Calculated properties

Q: What does DFT-PBEsol give for cubic TaNbW<sub>2</sub> (F-43m)?
A: The E<sub>f</sub> is -0.07 eV/atom.

Q: What does r²SCAN+D3(BJ)-ATM give for a neutral H<sub>i</sub> center in tetragonal GaAl<sub>3</sub>N<sub>4</sub> (I-42m) (pure-element reservoirs, 40-atom supercell)?
A: The formation energy is 3.61 eV.

Q: What does SG4 give for a (001) slab of tetragonal TiGaAl (I4<sub>1</sub>/amd) (d<sub>slab</sub> = 12.0 Å)?
A: The electron work function is 4.17 eV.

Q: What does mTASK give for a Hf<sub>Ti</sub> center in rhombohedral TiTa<sub>4</sub> (R-3m) (site fraction 1/7)?
A: The density of states N(E) averaged over approximately E<sub>F</sub> ± 0.4 eV is 1.293 states/eV per atom.

Task: estimate the TM result for baddeleyite-type TiO2 (P21/c).
Answer: calculated band gap 2.36 eV
Measurements on TiO2 (phase not stated) find a band gap of 3.03 eV (300 K).

Q: What does DFT-r2SCAN give for a (11-20) slab of rhombohedral Sc<sub>4</sub>Pd<sub>2</sub>AuIn (R-3m) (d<sub>slab</sub> = 11.8 Å)?
A: The calculated band gap is 0.00 eV.

Task: estimate the DFT-r2SCAN result for a F<sub>O</sub> center in orthorhombic CaBiO<sub>2</sub>I (Cmcm) (site fraction 1/12).
Answer: ΔE<sub>sub</sub> 0.50 eV

Q: What does PET-OMAD-S (machine-learned potential) give for a (10-10) slab of trigonal AgAl<sub>5</sub> (P-3m1) (d<sub>slab</sub> = 9.9 Å)?
A: The surface energy per unit area is 1.04 J m⁻².

Q: What does SevenNet-0 (machine-learned potential) give for a neutral Cu vacancy (site 2 of 3) in Cu2O3 (Cmmm) (30-atom cell, Cu-rich)?
A: The formation energy is 3.56 eV.

Task: estimate the HISS result for the (001) surface of HfCrSi (Pnma) (11.7 Å film).
Answer: electron work function 4.13 eV

Task: estimate the DFT-PBEsol result for tetragonal VFe<sub>2</sub>Pt<sub>3</sub> (P4/mmm).
Answer: magnetic moment 1.02 μB/atom

Q: What does DFT (LDA) give for an Ag<sub>Mg</sub> center in half-Heusler MgCuSb (x_Ag = 25%)?
A: The density of states N(E) averaged over approximately E<sub>F</sub> ± 0.4 eV is 0.233 states/eV per atom.

Q: What does PET-OMAD-S (machine-learned potential) give for a (100) slab of monoclinic Mg<sub>2</sub>Au<sub>2</sub>Ag<sub>3</sub> (C2/m) (d<sub>slab</sub> = 8.8 Å)?
A: The surface energy per unit area is 1.21 J m⁻².

Q: What does optB88-vdW give for a (010) slab of monoclinic Y<sub>3</sub>Zn<sub>2</sub>Si<sub>4</sub> (C2/m) (d<sub>slab</sub> = 8.1 Å) (remark: doubtful: it includes the strain energy of another functional's geometry)?
A: The surface energy per unit area is 1.27 J m⁻².

Task: estimate the r²SCAN+D3(BJ)-ATM result for a Bi<sub>Sb</sub> center in hexagonal Zr<sub>5</sub>GeSb<sub>3</sub> (P6<sub>3</sub>/mcm) (site fraction 1/12).
Answer: density of states N(E) averaged over approximately E<sub>F</sub> ± 0.4 eV 0.448 states/eV per atom

Q: What does DFT-HSE06 give for Ti3C2O (C2/m)?
A: The density of states N(E) averaged over approximately E<sub>F</sub> ± 0.4 eV is 0.263 states/eV per atom.

Task: estimate the DFT-HSE06 result for a (10-10) film of RuCoCu (about 9 Å thick, with Pd for the outermost Cu).
Answer: density of states N(E) averaged over approximately E<sub>F</sub> ± 0.2 eV 0.378 states/eV per atom, spin polarization around the Fermi energy -18.20 % and largest on-site spin moment 2.309 Bohr magnetons

Task: estimate the DFT (LDA) result for RbAgGaF6 (C2).
Answer: density of states N(E) averaged over approximately E<sub>F</sub> ± 0.2 eV 0.629 states/eV per atom

Task: estimate the DFT-HSE06 result for monoclinic MoO<sub>2</sub>Cl<sub>2</sub> (Cc).
Answer: calculated band gap 3.14 eV

Q: What does BEEF-vdW give for a (010) slab of orthorhombic Ru<sub>2</sub>CuAl<sub>3</sub> (Cmmm) (d<sub>slab</sub> = 18.7 Å)?
A: The density of states N(E) averaged over approximately E<sub>F</sub> ± 0.2 eV is 0.370 states/eV per atom.

Q: What does DFT-PBEsol give for a neutral Ga<sub>Zn</sub> center (4-fold site) in tetragonal Sr<sub>2</sub>Pt<sub>4</sub>Zn<sub>3</sub>Ga (P-4m2) (30-atom simulation cell)?
A: The density of states N(E) averaged over approximately E<sub>F</sub> ± 0.4 eV is 0.346 states/eV per atom.

Task: estimate the optB88-vdW result for La4Sc4Ge4CN (Cmmm).
Answer: density of states N(E) averaged over approximately E<sub>F</sub> ± 0.4 eV 0.525 states/eV per atom

Task: estimate the DFT-r2SCAN result for the (110) surface of BaCa4Zn (P4/mmm) (10.8 Å film).
Answer: surface energy per unit area 0.44 J m⁻²

Q: What does r²SCAN+D3(BJ) give for Br substituting for S (site 6 of 7) in W4S7Te (Pm) (1 in 28)?
A: The ΔE<sub>sub</sub> is 2.09 eV.